formula & case & functional & remark & core-level Pt 4f7/2 binding energy (from the Fermi level, calibrated to one measured line) [eV] & core-level Pt 4f7/2 binding-energy shift (relative to the substrate's own line) [eV] & initial-state part of the Pt 4f7/2 shift (relative to the substrate's own line) [eV] & final-state (screening) part of the Pt 4f7/2 shift (relative to the substrate's own line) [eV] \\
\hline
bare Pt(111) & surface Pt atom (bonded to 9 Pt, and to C of the adsorbate; 0.1 Å above the adsorbate-free surface's top heavy atom; one of 5 alike) beside the adsorbed product of the step Co(C5H5)(CO)* → Co(C5H5)* + CO* (earlier: CoCp(CO)2 dissociates at its bond to CO), coverage 0.94 per nm² & r2SCAN ΔSCF on r2SCAN+rVV10 geometries & its lab check passed, but had no case like this; the program warned about the relaxation's electronic state; the product may have lower forms & 71.22 & 0.16 & -0.18 & 0.34 \\